Computed values

Formula & Symmetry & System & Functional & Remark & Result \\
\hline
Ta3Ga surface alloy on Ta(110), confined to the top layer & - & - & GGA-PBEsol & the added element's arrangement is assumed & vacuum work function 4.47 eV \\
Mo on Cu's site in amorphous Cu50Zr50 & - & mean over sites & r2SCAN meta-GGA & not checked against measurements; a learned potential made the glass & substitutional energy with respect to bulk molybdenum and bulk copper 0.88 eV \\
the gas-phase dissociative ionization e⁻ + RhH(CO)3 → Rh(CO)3 + H⁺ + 2 e⁻ & - & - & B2GP-PLYP-D3(BJ)//ωB97X-D3(BJ) & not checked against measurements & 0 K thermochemical threshold energy 16.54 eV \\
surface reaction Ti(CH$_{2}$)Cl$_{3}$(a) → TiCl$_{3}$(a) + CH$_{2}$(a) over Al-terminated TiAl(110) (γ phase) & - & - & harmonic transition-state theory on RPBE//rev-vdW-DF2 & the saddle has no imaginary mode on a rigid slab & base-10 logarithm of the forward reaction rate constant in s⁻¹ at 200 °C 11.1; base-10 logarithm of the forward reaction rate constant in s⁻¹ at 300 °C 11.4; base-10 logarithm of the forward reaction rate constant in s⁻¹ at 400 °C 11.7 \\
bixbyite indium oxide & Ia$\bar{3}$ & O–O complex (O$_\text{i}$–O$_\text{i}$), charge 0, atom: O with 1 O at 1.49 Å and 2 In at 2.09 to 2.18 Å, part of the defect & r2SCAN meta-GGA & - & QTAIM atomic charge of O in the ground state -0.68 e; Δq$_{Bader}$(O) relative to the pristine bulk 0.61 e \\
amorphous indium gallium zinc oxide with an atomic ratio of In:Ga:Zn = 1:1:2 & - & Ga atom (bonded to 4 O at 1.78 to 1.90 Å), quenched, defect-free, sample ID 1 & LAK on r2SCAN geometries & such values missed their lab check; a learned potential made the glass & ⁷¹Ga quadrupolar coupling constant C_Q -22.9 MHz \\
amorphous indium gallium zinc oxide with an atomic ratio of In:Ga:Zn = 1:3:6 & - & In atom (bonded to 5 O and 1 H; to 6 O without the defect; 2.05 Å from the defect) at an O vacancy holding one H (charge +1; as H on metal; the missing O was bonded to 2 In, 1 Ga and 1 Zn; nearest metals In at 1.8 Å, Zn at 2.2 Å, Ga at 2.2 Å, In at 2.5 Å and Zn at 3.4 Å) & HSE06 on r2SCAN geometries & such values missed their lab check, which had only other elements; a learned potential made the glass; includes a lasting rearrangement of the glass & ¹¹⁵In NMR quadrupolar coupling parameter C_Q -210 MHz \\
gas-phase reaction Si(OCH3)3(CH2CH2CH3) + cyclo[NHSiH2NHSiH2] → Si(OCH3)2(CH2CH2CH3)(cyclo[NSiH2NHSiH2]) + CH3OH & - & second reactant: a molecular model of a silazane ring of two Si; surface modeled: silicon nitride & PBE0-D3(BJ)//ωB97X-D3(BJ) & not checked against measurements; a structure keeps a stray imaginary mode & enthalpy change from reactants to products at 298 K 8.8 kJ/mol \\
gas-phase reaction HfF4(AsH3) → HfF4 + AsH3 & - & - & a collision-limit estimate on PBE0-D3(BJ) & not checked against measurements; at the collision or kT/h limit & log10 of the upper limit to the high-pressure-limit rate constant (s⁻¹) at 200 °C 13.0 \\
HfO$_{2}$ (hafnium oxide) & P4$_{2}$/nmc & Y-for-Hf substitution (YHf) & HSE06 hybrid DFT & this charge state isn't settled & nearest-neighbour Y–O distance, charge state +1 2.17 angstrom; Y dopant offset from the lattice site at q = +1 0.08 angstrom; nearest-neighbour Y–O distance, charge state -1 2.22 angstrom; Y dopant offset from the lattice site at q = -1 0.01 angstrom \\
the reaction SiHF* → SiF* + H* on Si-terminated IrSi(011) (axes b < a < c) & - & - & harmonic transition-state theory on RPBE//rev-vdW-DF2 & - & base-10 logarithm of the forward reaction rate constant in s⁻¹ at 200 °C 7.9; base-10 logarithm of the forward reaction rate constant in s⁻¹ at 300 °C 8.7; base-10 logarithm of the forward reaction rate constant in s⁻¹ at 400 °C 9.3; log10 k$_{b}$ (s⁻¹ per site, unit coverages) at 300 °C 8.3 \\
gaseous AlMe2(SiCl3) & - & name: dimethyl(trichlorosilyl)aluminium & r2SCAN-D4//ωB97X-D3(BJ) & not checked against measurements & IE_v 9.05 eV; adiabatic ionization energy (rearranged cation) 8.21 eV; vertical electron affinity EA_v 0.61 eV; AEA 1.26 eV; VDE of the anion 2.05 eV \\